Relaxed structures from a DFT study of interstitial O near the interface of amorphous HfO2 on amorphous Al2O3

They can include metastable forms and reference structures, such as a clean host or a free molecule. Learned potentials proposed many of the starting structures, and made any amorphous part.

A periodic cell (Al52Hf40O159), relaxed in r2SCAN:
251
Lattice="11 0 0 0 11 0 0 0 23.3476" pbc="T T T"
Al 7.773 5.735 0.003
Al 3.306 7.168 0.01
O 0.76 4.543 0.11
Hf 0.05 6.559 0.217
Hf 4.715 2.309 0.435
Hf 1.186 9.476 0.358
O 9.706 3.079 0.5
O 3.751 5.452 0.509
O 2.399 0.153 0.556
O 7.133 7.275 0.617
Hf 8.202 1.842 0.815
Hf 4.515 10.013 0.997
O 1.749 7.571 1.146
O 10.09 8.279 1.13
Hf 8.076 8.958 1.085
O 4.409 7.849 1.329
O 1.296 2.216 1.424
O 8.612 10.982 1.469
O 7.465 4.987 1.607
O 6.325 9.849 1.79
Hf 5.322 5.83 1.864
O 4.411 1.167 2.002
O 5.058 3.764 1.951
O 10.188 5.694 2.019
Hf 0.03 3.813 2.156
O 0.353 1.611 2.393
O 0.959 9.749 2.388
O 7.083 1.771 2.619
O 3.471 9.975 2.708
Hf 2.352 0.734 2.809
O 1.608 4.402 3.067
Hf 2.859 8.033 3.073
Hf 10.65 8.267 3.148
O 8.437 9.015 3.162
O 3.856 6.293 3.296
Hf 8.381 5.271 3.373
Hf 7.393 10.897 3.381
O 6.548 6.467 3.507
O 9.498 3.539 3.566
Hf 5.29 2.648 3.666
O 1.179 7.135 3.709
O 3.469 1.862 4.136
O 9.399 6.948 4.205
O 7.044 3.954 4.358
O 8.99 0.542 4.483
O 1.407 0.665 4.588
O 4.486 4.251 4.589
Hf 2.573 5.177 4.599
Hf 7.44 7.932 4.74
O 6.339 9.74 4.709
Hf 8.396 2.495 5.045
O 3.194 8.501 4.972
O 10.764 9.122 4.971
O 6.46 1.529 5.133
Hf 10.781 0.065 5.519
O 1.898 3.51 5.579
Hf 5.691 5.546 5.649
O 7.73 6.024 5.734
O 5.75 7.582 5.89
Hf 4.623 9.276 6.02
O 4.18 0.261 6.068
Hf 2.628 1.618 6.135
O 10.046 5.092 6.147
O 1.313 6.057 6.062
Hf 10.511 7.183 6.108
O 10.289 2.059 6.174
O 8.559 8.607 6.223
O 3.797 5.859 6.477
O 1.411 0.025 6.935
O 8.098 3.164 6.899
O 4.356 2.816 6.986
Hf 0.634 4.136 7.021
Hf 5.657 1.233 7.174
O 0.896 8.201 7.339
O 9.897 10.597 7.415
O 7.731 0.81 7.499
O 6.269 5.005 7.528
Hf 8.41 5.101 7.488
Hf 7.911 9.822 7.597
Hf 2.545 6.954 7.666
O 5.872 10.114 7.681
O 1.587 2.443 7.848
O 3.687 8.699 7.843
O 9.554 6.935 7.868
Hf 9.425 1.791 8.084
O 10.056 3.797 8.418
O 1.478 5.345 8.418
Hf 0.627 9.921 8.405
O 3.841 0.784 8.642
Hf 4.871 4.024 8.621
O 5.993 2.344 8.92
O 4.109 5.894 9.293
O 10.972 0.81 9.382
O 8.397 9.25 9.39
Hf 4.267 9.93 9.421
O 8.362 5.468 9.542
Hf 2.199 1.648 9.61
O 3.173 3.51 9.684
O 2.115 10.337 9.776
O 2.24 7.314 9.943
Hf 9.417 7.321 9.88
O 8.839 2.174 9.99
O 5.787 8.45 10.005
O 10.986 8.655 9.959
Hf 2.178 5.226 10.299
O 5.848 10.943 10.408
Hf 9.569 4.044 10.519
O 0.771 3.785 10.556
O 5.611 3.982 10.779
Hf 5.604 1.891 10.874
Hf 4.526 7.135 10.857
O 10.514 6.035 11.014
Hf 7.232 9.6 11.07
O 3.717 1.49 11.233
O 3.644 8.959 11.245
Hf 10.175 0.836 11.299
Hf 1.525 8.888 11.374
O 8.355 7.86 11.499
O 1.277 1.444 11.587
O 8.229 0.27 11.775
O 8.234 4.424 12.046
O 3.208 5.941 12.011
O 6.125 6.488 12.024
O 10.152 2.69 12.116
Al 6.502 4.745 12.052
O 10.971 10.114 12.11
Al 0.861 3.168 12.222
Al 2.74 1.209 12.717
O 6.465 2.082 12.7
Al 10.736 6.265 12.771
O 1.109 7.439 12.835
Al 7.466 7.319 12.977
O 6.815 9.087 13.002
O 0.63 4.764 13.101
O 2.124 10.45 13.206
Al 8.114 1.329 13.332
O 2.244 2.911 13.347
O 4.247 0.641 13.639
O 9.057 6.326 13.559
Al 2.74 6.605 13.625
O 9.811 0.723 13.691
O 6.567 4.585 13.849
Al 0.332 10.668 13.869
Al 8.357 4.536 13.967
O 3.533 8.195 13.997
Al 5.619 1.547 14.193
O 8.624 2.804 14.302
Al 3.573 10.017 14.254
O 7.012 0.474 14.532
O 4.363 5.865 14.489
Al 1.52 4.087 14.665
O 6.741 7.291 14.74
Al 6.825 9.71 14.666
O 0.868 1.199 14.874
Al 10.218 2.111 14.911
Al 4.887 7.53 15.019
Al 5.378 4.608 15.129
O 1.94 5.837 15.063
O 10.821 9.63 15.206
O 10.835 3.8 15.343
O 5.171 9.498 15.299
O 5.221 2.799 15.395
O 8.22 9.171 15.611
O 8.415 5.194 15.787
O 3.07 10.812 15.77
Al 8.2 7.291 15.879
Al 2.195 1.347 16.027
O 2.411 3.199 15.97
O 9.974 7.07 16.191
O 9.662 1.206 16.327
Al 9.322 10.407 16.342
Al 10.244 5.179 16.418
Al 0.053 8.441 16.492
O 4.3 7.35 16.685
Al 2.28 6.263 16.797
O 5.852 4.887 16.877
Al 4.352 10.304 16.989
O 1.628 7.928 17.137
Al 5.516 2.397 17.163
O 5.308 0.725 17.336
Al 7.638 4.661 17.327
O 0.724 5.516 17.332
O 7.256 2.848 17.369
O 7.357 7.17 17.479
Al 8.528 1.655 17.566
O 10.339 9.676 17.624
O 8.021 10.979 17.603
O 2.499 1.56 17.735
Al 2.548 3.399 17.758
Al 5.613 7.625 17.811
O 9.588 4.384 17.924
O 3.2 5.178 17.88
O 5.532 9.341 18.026
O 2.97 10.077 18.19
O 4.413 3.168 18.414
Al 4.909 4.984 18.451
Al 2.128 8.663 18.67
Al 6.876 10.262 18.693
O 1.165 3.558 18.907
Al 0.16 5.069 19.007
O 9.158 2.062 19.134
O 7.624 5.135 19.066
Al 2.7 0.513 19.234
O 5.32 6.586 19.174
Al 10.697 10.373 19.215
Al 8.016 6.984 19.262
O 0.862 0.634 19.512
O 9.74 6.889 19.485
O 7.664 8.873 19.501
Al 8.83 3.855 19.58
O 0.695 8.999 19.664
O 1.137 6.278 19.924
O 3.082 7.94 19.93
O 6.726 0.441 20.09
Al 0.987 2.314 20.129
O 2.743 1.999 20.281
O 5.375 4.441 20.268
Al 3.989 3.213 20.379
Al 0.018 7.566 20.436
O 9.467 10.787 20.383
Al 8.288 1.289 20.533
O 10.278 4.266 20.528
O 3.787 10.663 20.536
Al 2.708 6.332 20.749
O 7.867 3.055 20.867
Al 5.735 6.101 20.984
O 7.274 6.993 20.993
O 2.996 4.556 21.076
Al 3.99 8.905 21.144
Al 7.263 8.732 21.211
Al 5.298 0.322 21.251
O 5.097 2.246 21.395
O 5.677 9.396 21.533
Al 6.404 3.499 21.637
O 4.34 6.989 21.715
O 0.48 2.425 21.837
O 0.064 8.098 22.148
Al 9.571 10.634 22.127
O 8.513 1.023 22.311
Al 10.387 3.886 22.332
O 6.399 5.105 22.414
O 1.95 6.37 22.387
O 8.407 9.325 22.431
O 9.433 5.542 22.724
O 3.107 8.98 22.777
O 0.134 10.978 22.842
Al 2.51 4.581 22.851
O 5.149 0.408 23.031
Al 1.437 1.491 23.065
O 2.87 2.795 23.105
O 6.646 2.721 23.296

A periodic cell (Al52Hf40O159, charge +1, net moment 1 μB), relaxed in r2SCAN:
251
Lattice="11 0 0 0 11 0 0 0 23.3476" pbc="T T T"
O 0.786 4.542 0.134
Hf 0.078 6.566 0.243
Hf 1.244 9.503 0.315
Hf 4.704 2.344 0.421
O 2.459 0.179 0.526
O 9.681 3.175 0.465
O 3.784 5.472 0.505
O 7.106 7.165 0.678
Hf 8.168 1.994 0.798
Hf 4.551 10.032 0.924
O 1.78 7.602 1.146
Hf 8.031 8.802 1.117
O 10.034 8.223 1.183
O 4.468 7.87 1.297
O 8.822 0.009 1.362
O 7.552 4.883 1.581
O 1.043 1.963 1.661
O 6.438 9.973 1.699
Hf 5.358 5.832 1.848
O 5.09 3.782 1.944
O 9.766 0.684 2.044
O 4.427 1.206 2.001
O 10.232 5.668 2.025
Hf 0.097 3.783 2.141
O 1 9.775 2.362
O 7.103 1.714 2.575
O 3.543 9.972 2.645
Hf 2.382 0.729 2.757
O 1.67 4.407 3.026
Hf 2.916 8.045 3.032
Hf 10.721 8.267 3.154
O 8.375 9.104 3.169
Hf 8.439 5.242 3.345
O 3.915 6.314 3.293
O 6.628 6.464 3.439
O 9.566 3.477 3.532
Hf 7.246 10.89 3.525
Hf 5.285 2.653 3.645
O 1.232 7.125 3.681
O 3.486 1.832 4.138
O 9.397 6.973 4.169
O 7.078 3.93 4.322
O 1.249 0.848 4.421
O 8.91 0.506 4.527
O 4.489 4.246 4.583
Hf 2.574 5.209 4.59
Hf 7.428 7.904 4.737
O 6.245 9.701 4.741
O 3.164 8.547 4.932
Hf 8.398 2.487 5.036
O 10.775 9.127 4.957
O 6.445 1.465 5.063
Hf 10.768 0.08 5.481
O 1.897 3.534 5.553
Hf 5.671 5.53 5.673
O 7.711 6.027 5.736
O 5.718 7.558 5.849
O 1.278 6.059 6.048
O 4.146 0.241 6.077
Hf 2.612 1.635 6.088
O 10.016 5.081 6.12
Hf 10.476 7.18 6.108
Hf 4.565 9.25 6.057
O 10.266 2.064 6.161
O 8.547 8.613 6.203
O 3.769 5.877 6.457
O 1.395 0.008 6.816
O 8.062 3.151 6.882
O 4.343 2.804 6.983
Hf 0.612 4.117 6.996
Hf 5.61 1.206 7.211
O 0.866 8.201 7.325
O 9.881 10.612 7.404
O 7.693 0.802 7.497
O 6.248 4.999 7.539
Hf 8.395 5.085 7.49
Hf 7.901 9.817 7.597
Hf 2.492 6.939 7.674
O 5.855 10.082 7.687
O 1.587 2.418 7.814
O 9.527 6.924 7.858
O 3.652 8.674 7.86
Hf 9.397 1.779 8.077
O 10.034 3.786 8.399
O 1.473 5.299 8.397
Hf 0.625 9.937 8.374
O 3.854 0.764 8.643
Hf 4.857 4.012 8.65
O 5.977 2.331 8.934
O 4.094 5.888 9.306
O 10.977 0.814 9.361
O 8.379 9.239 9.384
Hf 4.266 9.906 9.435
O 8.355 5.458 9.538
Hf 2.197 1.649 9.604
O 3.152 3.506 9.679
O 2.109 10.335 9.749
O 2.152 7.287 9.903
Hf 9.407 7.316 9.875
O 10.957 8.687 9.919
O 8.829 2.163 9.981
O 5.786 8.437 10.018
Hf 2.145 5.23 10.302
O 5.841 10.926 10.422
O 0.752 3.772 10.547
Hf 9.559 4.029 10.519
O 5.602 3.973 10.789
Hf 5.606 1.873 10.891
Hf 4.552 7.101 10.872
O 10.516 6.035 11.004
Hf 7.236 9.593 11.08
O 3.713 1.486 11.222
O 3.615 8.911 11.216
Hf 10.182 0.818 11.293
Hf 1.5 8.864 11.344
O 8.36 7.85 11.5
O 1.278 1.435 11.574
O 8.235 0.262 11.775
O 3.195 5.947 12
O 6.138 6.465 12.034
O 10.147 2.672 12.107
O 8.24 4.414 12.052
Al 6.505 4.717 12.071
O 10.978 10.102 12.109
Al 0.856 3.156 12.219
Al 2.743 1.2 12.714
O 6.479 2.086 12.705
Al 10.733 6.257 12.768
O 1.103 7.437 12.823
Al 7.477 7.307 12.985
O 6.822 9.074 13.007
O 0.632 4.758 13.089
O 2.131 10.455 13.219
Al 8.129 1.324 13.338
O 2.241 2.901 13.343
O 4.269 0.632 13.612
O 9.061 6.317 13.563
Al 2.736 6.608 13.62
O 9.824 0.716 13.691
O 6.572 4.562 13.867
Al 0.341 10.659 13.878
Al 8.364 4.527 13.987
O 3.545 8.191 13.988
Al 5.631 1.539 14.193
O 8.636 2.796 14.309
Al 3.59 10.018 14.253
O 7.021 0.466 14.532
O 4.367 5.845 14.478
Al 1.523 4.091 14.662
O 6.748 7.283 14.746
Al 6.832 9.701 14.672
O 0.875 1.197 14.881
Al 10.23 2.107 14.919
Al 4.891 7.513 15.011
Al 5.375 4.588 15.142
O 1.942 5.843 15.059
O 10.828 9.63 15.221
O 10.84 3.803 15.343
O 5.177 9.492 15.304
O 5.231 2.763 15.428
O 8.226 9.169 15.622
O 8.425 5.189 15.802
O 3.116 10.852 15.767
Al 8.208 7.293 15.888
Al 2.201 1.361 16.027
O 2.417 3.209 15.97
O 9.98 7.067 16.208
O 9.679 1.21 16.34
Al 10.257 5.181 16.429
Al 9.324 10.411 16.36
Al 0.052 8.443 16.509
O 4.283 7.32 16.671
Al 2.305 6.271 16.795
O 5.856 4.891 16.881
Al 4.344 10.308 17.006
O 1.625 7.924 17.149
Al 5.536 2.37 17.198
Al 7.639 4.677 17.343
O 0.749 5.501 17.337
O 7.269 2.856 17.398
O 5.363 0.687 17.452
O 7.355 7.172 17.481
Al 8.552 1.666 17.582
O 10.342 9.681 17.645
O 8.025 10.996 17.606
O 2.513 1.564 17.735
Al 2.547 3.402 17.762
Al 5.604 7.614 17.794
O 9.61 4.391 17.946
O 3.202 5.176 17.898
O 5.495 9.318 18.021
O 2.945 10.085 18.183
O 4.422 3.165 18.419
Al 4.911 4.984 18.448
Al 6.801 10.331 18.649
Al 2.114 8.669 18.678
O 1.189 3.543 18.942
Al 0.193 5.044 19.008
O 7.638 5.155 19.085
Al 2.691 0.519 19.235
O 9.171 2.058 19.159
O 5.322 6.59 19.166
Al 10.688 10.379 19.242
Al 8.005 7.035 19.265
O 0.856 0.643 19.534
O 9.715 6.967 19.524
O 7.611 8.936 19.485
Al 8.842 3.862 19.587
O 0.701 9.013 19.696
O 1.119 6.28 19.946
O 3.08 7.938 19.925
O 6.723 0.464 20.11
Al 1.004 2.305 20.188
O 2.756 1.993 20.294
O 5.369 4.457 20.259
Al 3.979 3.224 20.366
O 9.463 10.782 20.433
O 10.296 4.266 20.533
Al 0.014 7.584 20.466
O 3.811 10.661 20.51
Al 8.292 1.292 20.558
Al 2.704 6.332 20.746
O 7.876 3.062 20.879
Al 5.75 6.128 20.963
O 7.266 7.053 20.994
O 2.996 4.556 21.095
Al 4.007 8.912 21.118
Al 5.292 0.356 21.245
Al 7.252 8.794 21.196
O 5.082 2.278 21.401
Al 6.391 3.532 21.591
O 5.668 9.422 21.598
O 4.35 6.999 21.703
O 0.494 2.428 21.903
O 0.089 8.132 22.189
Al 9.557 10.627 22.171
Al 10.421 3.914 22.318
O 8.493 1.027 22.365
O 6.43 5.13 22.38
O 1.965 6.38 22.399
O 8.364 9.331 22.506
O 9.474 5.592 22.705
O 3.138 8.996 22.759
Al 2.528 4.599 22.869
O 0.096 10.967 22.922
O 5.175 0.466 23.022
O 2.844 2.834 23.206
Al 1.387 1.576 23.268
O 6.632 2.8 23.271
Al 7.814 5.665 23.337
Al 3.345 7.18 23.337

A periodic cell (Al52Hf40O159, charge +1, net moment 1 μB), relaxed in r2SCAN:
251
Lattice="11 0 0 0 11 0 0 0 23.3476" pbc="T T T"
O 0.84 4.552 0.147
Hf 1.304 9.524 0.237
Hf 0.102 6.544 0.287
Hf 4.658 2.298 0.411
O 2.521 0.189 0.515
O 9.841 3.111 0.46
O 3.792 5.472 0.485
O 7.077 6.983 0.732
Hf 8.087 2.365 0.881
Hf 4.557 10.037 0.94
O 1.8 7.635 1.129
Hf 7.968 8.685 1.098
O 9.306 10.525 1.051
O 9.899 7.982 1.231
O 4.476 7.862 1.302
O 7.759 4.548 1.445
O 1.062 1.909 1.644
O 6.464 9.972 1.686
O 8.931 0.507 1.838
O 5.085 3.781 1.95
Hf 5.273 5.842 1.876
O 4.447 1.169 2.022
O 10.248 5.547 2.034
Hf 0.162 3.724 2.139
O 0.863 9.837 2.251
O 7.06 1.77 2.592
O 3.465 9.943 2.626
Hf 2.385 0.732 2.749
O 1.726 4.408 3.032
Hf 2.857 8.029 3.044
Hf 10.627 8.399 3.137
O 8.395 9.106 3.143
Hf 8.522 5.196 3.264
O 3.889 6.318 3.306
O 6.74 6.401 3.321
O 9.59 3.389 3.493
Hf 7.3 10.912 3.501
Hf 5.29 2.641 3.649
O 1.124 7.223 3.644
O 3.483 1.847 4.135
O 9.39 6.95 4.147
O 7.134 3.943 4.319
O 1.262 0.829 4.421
O 8.928 0.527 4.557
O 4.527 4.248 4.595
Hf 2.609 5.149 4.628
Hf 7.427 7.869 4.699
O 6.274 9.692 4.701
O 3.131 8.55 4.938
O 10.731 9.165 4.983
O 6.459 1.48 5.078
Hf 8.404 2.501 5.067
Hf 10.773 0.107 5.504
O 1.898 3.503 5.561
Hf 5.687 5.495 5.741
O 5.661 7.514 5.708
O 7.688 6.058 5.801
O 4.165 0.232 6.049
O 1.289 6.046 6.02
Hf 4.579 9.243 6.016
Hf 2.631 1.615 6.103
O 10.012 5.058 6.096
Hf 10.493 7.166 6.063
O 10.285 2.089 6.196
O 8.516 8.6 6.178
O 3.778 5.837 6.496
O 1.406 0.009 6.829
O 8.057 3.156 6.912
O 4.358 2.799 6.984
Hf 0.603 4.095 6.999
Hf 5.62 1.196 7.212
O 0.874 8.198 7.304
O 9.884 10.61 7.412
O 7.697 0.798 7.509
Hf 8.409 5.095 7.504
O 6.257 4.998 7.605
Hf 7.912 9.809 7.58
Hf 2.488 6.94 7.674
O 5.867 10.059 7.654
O 1.602 2.413 7.821
O 9.566 6.917 7.839
O 3.678 8.656 7.834
Hf 9.393 1.779 8.102
O 10.04 3.789 8.411
O 1.476 5.287 8.385
Hf 0.626 9.924 8.373
O 3.855 0.742 8.615
Hf 4.85 3.997 8.68
O 5.971 2.312 8.944
O 4.096 5.876 9.331
O 10.976 0.808 9.368
O 8.377 9.215 9.368
Hf 4.273 9.885 9.419
O 8.373 5.47 9.547
Hf 2.206 1.631 9.602
O 3.142 3.499 9.697
O 2.116 10.325 9.741
O 2.136 7.289 9.876
Hf 9.42 7.314 9.865
O 10.959 8.698 9.925
O 8.829 2.17 9.996
O 5.793 8.424 10.013
Hf 2.135 5.238 10.3
O 5.851 10.91 10.398
Hf 9.571 4.032 10.533
O 0.747 3.775 10.55
O 5.608 3.954 10.799
Hf 5.626 1.85 10.9
Hf 4.57 7.089 10.884
O 10.534 6.041 11.002
Hf 7.247 9.583 11.073
O 3.728 1.462 11.209
O 3.619 8.899 11.204
Hf 10.191 0.813 11.305
Hf 1.506 8.866 11.348
O 8.374 7.846 11.495
O 1.292 1.431 11.568
O 8.238 0.259 11.771
O 3.189 5.958 11.998
O 6.154 6.455 12.037
O 10.16 2.665 12.118
O 8.25 4.411 12.061
Al 6.514 4.703 12.079
O 10.986 10.101 12.124
Al 0.87 3.153 12.217
Al 2.754 1.196 12.709
O 6.491 2.086 12.714
Al 10.743 6.258 12.769
O 1.108 7.442 12.825
Al 7.494 7.304 12.985
O 6.837 9.073 13.003
O 0.645 4.758 13.083
O 2.139 10.454 13.224
Al 8.135 1.32 13.346
O 2.256 2.9 13.335
O 4.282 0.632 13.604
O 9.073 6.315 13.563
Al 2.742 6.613 13.624
O 9.821 0.708 13.704
O 6.577 4.559 13.873
Al 0.344 10.658 13.898
Al 8.37 4.527 13.999
O 3.557 8.194 13.982
Al 5.638 1.538 14.2
O 8.64 2.794 14.314
Al 3.602 10.021 14.256
O 7.025 0.463 14.535
O 4.373 5.847 14.476
Al 1.525 4.096 14.657
O 6.759 7.291 14.745
Al 6.843 9.699 14.673
O 0.878 1.204 14.872
Al 10.232 2.11 14.928
Al 4.899 7.517 15.01
Al 5.377 4.587 15.146
O 1.941 5.851 15.061
O 10.841 3.813 15.338
O 5.187 9.493 15.304
O 10.832 9.652 15.267
O 5.241 2.759 15.436
O 8.231 9.183 15.639
O 8.423 5.191 15.806
O 3.131 10.861 15.765
Al 8.206 7.309 15.899
Al 2.202 1.362 16.019
O 2.42 3.211 15.956
O 9.97 7.077 16.222
O 9.697 1.232 16.366
Al 10.247 5.181 16.431
Al 9.326 10.431 16.395
Al 0.028 8.458 16.555
O 4.289 7.335 16.667
Al 2.281 6.284 16.799
O 5.86 4.895 16.881
Al 4.341 10.308 17.022
Al 5.543 2.368 17.206
O 1.606 7.932 17.172
O 0.73 5.516 17.339
O 7.271 2.862 17.428
Al 7.642 4.682 17.358
O 5.364 0.686 17.476
O 7.355 7.179 17.487
O 8.023 0.029 17.606
Al 8.575 1.691 17.619
O 2.491 1.565 17.725
Al 2.536 3.404 17.745
O 10.314 9.688 17.703
Al 5.604 7.625 17.794
O 9.594 4.38 17.942
O 3.187 5.184 17.882
O 5.499 9.326 18.043
O 2.928 10.085 18.178
O 4.399 3.168 18.391
Al 4.892 4.992 18.428
Al 6.805 10.362 18.65
Al 2.084 8.685 18.699
O 1.177 3.556 18.919
Al 0.186 5.065 19.015
O 7.647 5.173 19.099
Al 2.662 0.518 19.225
O 9.181 2.053 19.209
O 5.308 6.591 19.152
Al 8.03 7.054 19.259
Al 10.631 10.382 19.334
O 0.825 0.642 19.517
O 9.737 6.964 19.539
O 7.671 8.973 19.453
Al 8.842 3.866 19.604
O 0.687 9.026 19.747
O 3.081 7.947 19.918
O 1.127 6.293 19.951
O 6.746 0.474 20.13
Al 0.977 2.308 20.15
O 5.349 4.455 20.221
O 2.727 1.992 20.268
Al 3.953 3.215 20.326
O 10.305 4.28 20.526
Al 0.02 7.584 20.511
O 3.799 10.663 20.494
O 9.457 10.822 20.59
Al 8.301 1.308 20.651
Al 2.721 6.339 20.733
O 7.874 3.08 20.9
Al 5.775 6.136 20.926
O 7.268 7.096 20.961
O 2.997 4.558 21.072
Al 4.032 8.917 21.087
Al 5.285 0.358 21.223
Al 7.285 8.838 21.158
O 5.056 2.252 21.332
Al 6.343 3.526 21.526
O 5.685 9.433 21.546
O 4.372 6.997 21.684
O 0.528 2.463 21.868
O 0.11 8.139 22.246
Al 10.482 3.917 22.31
O 6.474 5.122 22.298
O 1.988 6.393 22.386
Al 9.514 10.732 22.38
O 8.444 1.133 22.51
O 8.34 9.306 22.526
O 9.517 5.563 22.702
O 3.19 9.001 22.744
O 0.229 0.021 22.795
Al 2.543 4.603 22.839
O 5.147 0.448 23.003
Al 1.381 1.549 23.221
O 2.835 2.835 23.185
O 6.51 2.821 23.208
Al 7.841 5.58 23.296
Al 3.368 7.189 23.312
